First-principles data

| Compound | Symmetry | System | observed | Functional | Remark | Result |
|---|---|---|---|---|---|---|
| Pb2STe | R-3m | (11-20) surface, 6.5 Å film | - | WC | doubtful: it includes the strain energy of another functional's geometry | surface energy 0.55 J m⁻² |
| CHf$_{2}$N$_{2}$Zr(10$\bar{1}$0) surface | P$\bar{3}$m1 | 8.4 Å film | - | r²SCAN | doubtful: it includes the strain energy of another functional's geometry | surface energy 2.85 J m⁻² |
| cubic lutetium dihydride(110) surface | - | 3.5 Å film | - | r²SCAN | - | work function φ 2.45 eV |
| hexagonal iron germanide(10$\bar{1}$0) surface | - | 10.0 Å film | - | GGA-PBE | - | magnetic moment 0.85 μ_B/atom |
| sphalerite-type cadmium selenide(110) surface | - | 8.6 Å film | - | GGA-PBEsol | - | nearest-neighbor distance averaged over all atoms 2.590 Å; height difference between the highest and lowest nuclei in the film 6.904 Å; shortest interatomic distance 2.584 Å |
| Ba$_{3}$HfTi$_{2}$O$_{9}$ (barium hafnium titanium oxide) | Pmm2 | potassium at the barium position (site 1 of 2), 1 in 6 | - | r2SCAN+rVV10 | - | ΔE$_{sub}$ 4.73 eV |
| InScGaAlO6 | R3 | Pb substituting for In, 1 in 4 | - | LDA | - | net spin magnetization integrated over the cell 0.926 Bohr magnetons; maximum atom-resolved spin moment 0.211 Bohr magnetons |
| Al3GaP4 | Pm | - | - | r²SCAN | - | cell volume per atom 20.5 Å^3/atom |
| copper iodide | P3m1 | two-dimensional crystal, 1 layer | - | r²SCAN | - | directional harmonic mean hole mass ⟨1/m$_{h}$*⟩⁻¹ 0.591 mₑ |
| FeNiAs$_{4}$ (iron nickel arsenide) | R$\bar{3}$m | - | - | LAK | - | density of electronic states g(E) within roughly 0.4 eV on either side of the Fermi level 0.518 states/eV per atom |
| LaY$_{5}$Nb$_{2}$O$_{14}$ (lanthanum yttrium niobium oxide) | C2/m | - | - | SevenNet-0+D3(BJ) (machine-learned potential) | doubtful: the cell and its end members may not have kept one structure | mixing energy relative to La$_{3}$NbO$_{7}$ and Y$_{3}$NbO$_{7}$ in the Cmcm structure -15.08 meV/atom |
| Te | Pm-3m | - | Te (rhombic): density 6.24 g/cm³ (293 K) | GGA-PBE | - | lattice constant a 3.201 Å; density 6.460 g/cm^3; nearest-neighbor distance averaged over all atoms 3.201 Å; average distance d$_{avg}$ from Te to the 6 nearest atoms 3.201 Å |